DFT results

Ba3CaP2Cl2 in Cm
functional: r²SCAN+rVV10
average Ba Bader charge: 1.37 e
average Ca Bader charge: 1.49 e
average P Bader charge: -1.92 e
average Cl Bader charge: -0.88 e

Na3Fe3(PO4)4 in C2/c, monoclinic
functional: r²SCAN+U
average Na Bader charge: 0.91 e
average Fe Bader charge: 2.02 e
average P Bader charge: 3.87 e
average O Bader charge: -1.52 e

Ca2Pd2Cu in C2/c, monoclinic
functional: DFT-r2SCAN
average Ca Bader charge: 1.35 e
average Pd Bader charge: -1.12 e
average Cu Bader charge: -0.45 e

TiV2Ir5 in Pbam, orthorhombic
functional: DFT-r2SCAN
average Ti Bader charge: 1.55 e
average V Bader charge: 1.30 e
average Ir Bader charge: -0.83 e

Ca2NiWO6 in C2/m, monoclinic
functional: r²SCAN+U
average Ca Bader charge: 1.62 e
average Ni Bader charge: 1.38 e
average W Bader charge: 3.18 e
average O Bader charge: -1.30 e

Y2NbB6 in P6/mmm, hexagonal
functional: DFT-r2SCAN
average Y Bader charge: 1.62 e
average Nb Bader charge: 1.29 e
average B Bader charge: -0.75 e

Ba2Zn3In4Sn in P-4m2, tetragonal
functional: DFT-r2SCAN
average Ba Bader charge: 1.23 e
average Zn Bader charge: -0.32 e
average In Bader charge: -0.27 e
average Sn Bader charge: -0.42 e

CeSb2 in Cmce
functional: r²SCAN+rVV10
average Ce Bader charge: 1.48 e
average Sb Bader charge: -0.74 e

CuNiS2 in Pmn2_1, orthorhombic
functional: DFT-r2SCAN
average Cu Bader charge: 0.59 e
average Ni Bader charge: 0.66 e
average S Bader charge: -0.62 e

C4H6O2S2 in P-1, triclinic
functional: r²SCAN+rVV10
average C Bader charge: 0.38 e
average H Bader charge: 0.18 e
average O Bader charge: -1.24 e
average S Bader charge: -0.06 e

SrMgGa2 in Pnma, orthorhombic
functional: DFT-r2SCAN
average Sr Bader charge: 1.36 e
average Mg Bader charge: 1.38 e
average Ga Bader charge: -1.37 e

La2PtAl6Ge4 in R-3m, rhombohedral
functional: DFT-r2SCAN
average La Bader charge: 1.48 e
average Pt Bader charge: -4.45 e
average Al Bader charge: 1.81 e
average Ge Bader charge: -2.34 e

Ti2CoNi in P4/mmm
functional: DFT-r2SCAN
average Ti Bader charge: 1.31 e
average Co Bader charge: -1.23 e
average Ni Bader charge: -1.40 e

Sr2Mg16Ag in R3m, rhombohedral
functional: DFT-r2SCAN
average Sr Bader charge: 1.29 e
average Ag Bader charge: -1.91 e

Cs5AuI4 in I4/m, tetragonal
functional: r²SCAN+rVV10
average Cs Bader charge: 0.81 e
average Au Bader charge: -0.80 e
average I Bader charge: -0.81 e

Nb2AsP in Imm2
functional: DFT-r2SCAN
average Nb Bader charge: 1.18 e
average As Bader charge: -1.09 e
average P Bader charge: -1.26 e

Sc6VBi2 in P-62m
functional: DFT-r2SCAN
average Sc Bader charge: 1.21 e
average V Bader charge: -3.16 e
average Bi Bader charge: -2.05 e

LaPtAl5 in P4/mmm
functional: DFT-r2SCAN
average La Bader charge: 0.92 e
average Pt Bader charge: -4.48 e
average Al Bader charge: 0.71 e

NaLiHgTe2 in C2/m
functional: r²SCAN+rVV10
average Na Bader charge: 0.86 e
average Li Bader charge: 0.88 e
average Hg Bader charge: 0.08 e
average Te Bader charge: -0.91 e

Y3Mg2Cu7 in R-3m, rhombohedral
functional: DFT-r2SCAN
average Y Bader charge: 1.52 e
average Mg Bader charge: 1.45 e
average Cu Bader charge: -1.06 e

BaSr2F7 in C2/m, monoclinic
functional: DFT-r2SCAN
average Ba Bader charge: 1.71 e
average Sr Bader charge: 1.74 e
average F Bader charge: -0.74 e

La2AgZn3 in Fmmm, orthorhombic
functional: DFT-r2SCAN
average La Bader charge: 1.36 e
average Ag Bader charge: -0.94 e
average Zn Bader charge: -0.59 e

GaSn2Ge in I-42d, tetragonal
functional: DFT-r2SCAN
average Ga Bader charge: 0.00 e
average Sn Bader charge: 0.18 e
average Ge Bader charge: -0.35 e

BaGa2B2O7 in Cmcm, orthorhombic
functional: DFT-r2SCAN
average Ba Bader charge: 1.67 e
average Ga Bader charge: 1.97 e
average B Bader charge: 2.42 e
average O Bader charge: -1.49 e

La6Si2AsTe3 in C2/m, monoclinic
functional: r²SCAN+rVV10
average La Bader charge: 1.58 e
average Si Bader charge: -1.90 e
average As Bader charge: -1.75 e
average Te Bader charge: -1.32 e

BiTe2Br4 in P-1, triclinic
functional: r²SCAN+rVV10
average Bi Bader charge: 1.49 e
average Te Bader charge: 0.34 e
average Br Bader charge: -0.54 e

MnPt2Au in P4/mmm, tetragonal
functional: DFT-r2SCAN
average Mn Bader charge: 1.12 e
average Pt Bader charge: -0.43 e
average Au Bader charge: -0.27 e

CaPd5Bi2 in Immm, orthorhombic
functional: DFT-r2SCAN
average Ca Bader charge: 1.39 e
average Pd Bader charge: -0.46 e
average Bi Bader charge: 0.46 e

CaMnOS in Pnma
functional: DFT-r2SCAN
average Ca Bader charge: 1.55 e
average Mn Bader charge: 1.29 e
average O Bader charge: -1.42 e
average S Bader charge: -1.42 e

Y2TiS5 in Pnma
functional: DFT-r2SCAN
average Y Bader charge: 2.02 e
average Ti Bader charge: 1.86 e
average S Bader charge: -1.18 e

C17H17NO3 in P2_1/m, monoclinic
functional: r²SCAN+rVV10
average C Bader charge: 0.07 e
average H Bader charge: 0.04 e
average O Bader charge: -0.71 e
average N Bader charge: 0.35 e

Sn2Bi2Po5 in P-3m1
functional: r²SCAN+rVV10
average Sn Bader charge: 0.52 e
average Bi Bader charge: 0.52 e
average Po Bader charge: -0.42 e